Computed values

At the hybrid DFT (HSE06) level, tetragonal TiMo2Cu [#99] shows a computed band gap of 0.00 eV.